Computed values

| Compound | Space group | Case | Theory | Formation enthalpy [eV] |
|---|---|---|---|---|
| Al4MoTi | I-4m2, No. 119 | neutral missing molybdenum atom, vs. pure elements, 48 atoms/cell | PET-OMat-S (machine-learned potential) | 0.38 |